Computed values

In5Ga3As8 [P3m1], Si substituting for Ga, 1 in 6 / DFT-HSE06 / calculated gap between filled and empty levels 0.000 eV